DFT results

Bi2O2Se (space group I4/mmm), +3% shear strain between [001] and [110]
functional: r²SCAN
strain-induced change in total energy: 0.505 meV atom⁻¹
τ_shear: 0.329 GPa

Hg₅Se₄Te (space group R3m), [0001] axis strained by +2.4%, remaining dimensions unchanged
functional: GGA-PBEsol
strain-induced change in total energy: 4.129 meV atom⁻¹
σ_uniaxial (tensile > 0): 1.825 GPa

MgHg5Se4Te2 (space group P3m1), +1% biaxial strain in the (0001) plane
functional: PET-MAD-S 1.6 (machine-learned potential)
strain-induced change in total energy: 1.399 meV atom⁻¹
avg. in-plane stress (+ = tension): 0.712 GPa

Sc₂GeSb₂Te₇ (space group P-3m1), (0001) biaxial strain, ε = +1%
functional: rVV10
strain-induced change in total energy: 1.414 meV atom⁻¹
avg. in-plane stress (+ = tension): 0.701 GPa